First-principles data

Within DFT (LDA), In3Al2P4As [R3m] is found to have an a-axis lattice constant of 4.040 angstrom, a unit cell dimension c of 49.55 angstrom, a mass per unit volume of 4.249 g/cc, an average nearest-neighbor distance of 2.431 angstrom and a closest atom–atom distance of 2.345 angstrom. A hafnium substitutional on lanthanum (Hf_{La}) in LaB4C2 [Amm2] (1 in every 4 substituted) was studied in DFT-PBE, where its a-axis lattice constant equals 3.929 angstrom, its lattice parameter b equals 5.947 angstrom, its unit cell dimension c equals 5.711 angstrom, its avg. dopant–NN distance (24 neighbors) equals 2.998 angstrom and its volumetric strain based on volume per atom equals -1.235 %.